V₃C [#62] was studied in HISS, where its density of states N(E) averaged over approximately E_F ± 0.4 eV equals 0.504 states/eV per atom.
A (100) slab of GaCd₂AgSe₄ [#121] (film thickness 12.0 Å) was studied in HISS, where its E_vac − E_VBM equals 6.83 eV.
Within hybrid DFT (HSE06), Cd_Ti in Ti₄O₅ [#87] (1 of 16 replaced) (remark: doubtful: the cell isn't fully relaxed) is found to have an energy of substitution of 3.73 eV.
Within vdW-DF2, CrLiCs₂Br₆ [#164] (remark: doubtful) is found to have an orientationally averaged effective hole mass (harmonic average) of 3.530 m0.
When bulk SnCu3 (phase not stated) is measured, the band gap is 0 eV (a metal, no gap). Within DFT (r2SCAN), a (001) slab of ε-SnCu₃ [#59] (film thickness 9.6 Å) is found to have a computed E_g of 0.00 eV.
Within DFT (r2SCAN), the (010) surface of CuGaSTe [Cc] (8.0 Å film) is found to have an electron affinity of 3.71 eV.
Within mBEEF, a neutral Zn-on-Ni antisite in ScNi4Zn [F-43m] (24-atom cell) is found to have a density of states N(E) averaged over approximately E_F ± 0.4 eV of 0.633 states/eV per atom.
Within MACE-MPA-0 (machine-learned potential), B_Ga (site 4 of 4) in Al₃Ga₄N₇ [#8] (1 of 8 replaced) is found to have an energy of substitution of 0.39 eV.
A 2D sheet of HgHI [#1] (1 ML) was studied in HSEsol, where its electron affinity equals 4.24 eV.
Within DFT-PBEsol, a (110) slab of Sn₄CdSe₅ [#139] (film thickness 11.8 Å) is found to have a computed E_g of 0.00 eV.
Pb_Al in AlTi₂ [#139] (1 of 9 replaced) was studied in DFT-PBEsol, where its density of states N(E) averaged over approximately E_F ± 0.4 eV equals 0.991 states/eV per atom.
Within PET-MAD-S 1.6 (machine-learned potential), a (112̄0) slab of TiBaF₆ [#166] (film thickness 3.7 Å) is found to have a surface energy of 0.33 J/m2.
Within DFT (LDA), Sn₈AuPd [#13] is found to have a density of states N(E) averaged over approximately E_F ± 0.4 eV of 0.404 states/eV per atom.
Within SOGGA, a (001) slab of Pd₂Co [#139] (film thickness 11.1 Å) is found to have a work function Φ of 4.87 eV.
Vac_Te× (next to 2 Cd and 2 Mg) in Cd₃Mg₃Se₄Te₂ [#1] (24 atoms per supercell, pure elements as reference) was studied in vdW-DF3-opt1 (remark: doubtful: it includes the strain energy of another functional's geometry), where its E_form equals 2.37 eV.
Within DFT-PBEsol, Al_Pb in HfPbO₃ [#161] (1 of 6 replaced) is found to have an energy of substitution of -0.52 eV.